Simulation summary

| formula | symmetry | case | method | remark | result |
|---|---|---|---|---|---|
| a regular Al-O bond near the interface of Al2O3 on GaN(0001) | - | 1.1 Å into the amorphous Al2O3 from interface 2, the N face, (000-1), of GaN against Al2O3, total charge 0, reaction: Al-O + H2 → Al-H + H-O | HSE06 | one path at one site in one model; not checked against measurements | initial-state energy on the reaction path, measured from the bare neutral site and isolated H$_{2}$ 0.82 eV; TS energy referenced to the separated reactants, neutral site and gas-phase H$_{2}$ 2.45 eV; energy of the reaction-path end point relative to the neutral site and H$_{2}$ at infinite separation 2.09 eV |
| non-crystalline In–Ga–Zn oxide with [In]:[Ga]:[Zn] = 2:3:1 | - | O atom (bonded to 2 In and 1 Ga; 2.21 Å from the defect) at interstitial H (charge +1; as a hydroxyl; nearest metals Ga at 2.5 Å, In at 2.6 Å, In at 2.8 Å, In at 2.8 Å and In at 3.1 Å) | r2SCAN | such values missed their lab check; a learned potential made the glass | ¹⁷O quadrupolar coupling constant C_Q 3.25 MHz; asymmetry η$_{Q}$ of the quadrupole coupling tensor 0.58 |
| In3AlAs4 | P-43m | Li on Al's site, an ordered alloy | DD-RSH-CAM | a further charge may be stable | maximum stable charge state 0.00 e; lowest stable net charge -2 e |
| m-zirconium oxide | - | complex of a Nb substitutional on Zr and an Y substitutional on Zr, charge -1, spin 1/2, about C1 symmetry, nucleus: Nb with 7 O at 2.01 to 2.28 Å, part of the defect and with the most spin | HSE06 | transition-metal guests' couplings missed their lab check; much of the isotropic part may be the PAW potential's error; the PAW potential put a test molecule's isotropic part far off; the orbital term is left out, and may be large | A$_{iso}$(⁹³Nb) -250 MHz |
| monoclinic gallia | - | complex of an In substitutional on Ga and a S substitutional on O, charge +1, spin 1/2, on the O site with 3 Ga at a mean 1.91 Å and the Ga site with 6 O at a mean 2.00 Å, about C1 symmetry, nucleus: O with 3 Ga at 1.89 to 2.09 Å, 2.39 Å from the atom with the most spin | PBEsol on HSE06 geometries | this charge is never the stable one; the sign means little, as η is near 1 | eQV_zz/h at the ¹⁷O nucleus 3.87 MHz |
| amorphous In-Zn oxide (In:Zn = 5:1) | - | In atom (bonded to 5 O; 3.37 Å from the defect) at an O vacancy holding one H (charge +1; as H on metal; the missing O was bonded to 2 In and 1 Zn; nearest metals Zn at 1.9 Å, In at 2.2 Å, In at 2.5 Å, Zn at 3.2 Å and In at 3.2 Å) | HSE06 on r2SCAN geometries | such values missed their lab check, which had only other elements; a learned potential made the glass | C_Q(¹¹⁵In) -230 MHz |
| clean (110) surface of tungsten | - | one impact of a neutral 5 eV F atom, incident along the normal, on a line that passes 0.87 Å from W at the top and 0.84 Å from W 2.1 Å below the top, slab at 0 K, at the moment of the greatest force on the projectile | r2SCAN | not checked against measurements; one trajectory, not a mean | E$_{pot}$ − E$_{pot}$(slab at rest, projectile at ∞) 2.43 eV |
| O dangling bond on a single Si near the SiO$_{2}$/Si(001) interface (model 3) | - | 5.3 Å into the amorphous SiO2 from interface 1, total charge 0, reaction: O-H → bare O + H on a nearby anion | HSE06 | one path at one site in one model; not checked against measurements | activation barrier in the forward direction 2.91 eV; activation energy for the reverse reaction, E$_{a}$,r 0.44 eV; reaction energy, ΔE 2.47 eV |